{"compound": "clean W(110) surface", "system": "surface W atom (bonded to 10 W, and to Si and Cl of the adsorbate; 0.1 Å above the adsorbate-free surface's top heavy atom) beside reacted Si(nPr)Cl3 (split into C3H7Si (on W) and 3 × Cl (on W)), adsorption density 0.88 nm⁻²", "method": "r2SCAN on r2SCAN+rVV10 geometries", "remark": "other products may be lower", "Bader charge of W (ground state) [e]": 0.12, "Bader charge of W (with the core hole, counting its charge) [e]": -0.51}